Crystal, Case, Theory, Remark, Result
non-crystalline Al2O3 with 7.2 surface OH groups per square nanometer, "reaction Mo(CO)6 → Mo(CO)5* + CO at a full inhibitor layer of bis(dimethylamino)dimethylsilane (bound by SiMe2(NMe2)2 + H* → SiC4H12N* + C2H7N; 1.8 per nm²), less one molecule per cell,, 1.11 nm² cell", HSE06-D3(BJ)//r2SCAN+rVV10, not checked against measurements; an unconfirmed saddle; one patch of a glass that a learned potential made; the slab has a lower form, transition-state energy (relative to the separated reactants) 0.29 eV; activation barrier (from the adsorbed state) 1.15 eV
bare C54-phase TiSi2(001), "reaction Ru(tmm)(CO)3 → Ru(tmm)(CO)2* + CO* (Ru(tmm)(CO)3 = tricarbonyl(trimethylenemethane)ruthenium) at a full inhibitor layer of 3-hexyne (bound by hexyne → C6H9* + H*; 2.6 per nm²), less one molecule per cell,, 1.57 nm² cell", rev-vdW-DF2//r2SCAN+rVV10, not checked against measurements; the slab has a lower form, "transition-state energy (relative to the separated reactants) -1.05 eV; shift of the transition-state energy by the inhibitor (inhibited less uninhibited surface, each at its best site) 1.21 eV"
bare Ru(0001) slab, "reaction Ru(tmm)(CO)3 → C7H5O3Ru* + H* (by C-H scission; Ru(tmm)(CO)3 = tricarbonyl(trimethylenemethane)ruthenium) at a full inhibitor layer of 1,3-dimethylimidazol-2-ylidene (bound by IMe → C5H7N2* + ½ H2; 3.8 per nm²), less one molecule per cell,, 1.57 nm² cell", r2SCAN+rVV10, not checked against measurements; the top may be a constrained point on the way into the layer, "transition-state energy (relative to the separated reactants) -0.04 eV; shift of the transition-state energy by the inhibitor (inhibited less uninhibited surface, each at its best site) 3.59 eV"
bare Mo(110), "reaction [C4H9S]* + MoO2(acac)2 → acac* + [C4H9S]MoO2(acac) (MoO2(acac)2 = bis(acetylacetonato)dioxomolybdenum) at a full inhibitor layer of butanethiol (bound by BuSH → C4H9S* + ½ H2; 5.9 per nm²), less one molecule per cell,, 1.54 nm² cell", rev-vdW-DF2//r2SCAN+rVV10, "not checked against measurements; from a constrained structure, not a true saddle", transition-state energy (relative to the separated reactants) 2.10 eV; activation barrier (from the adsorbed state) 2.77 eV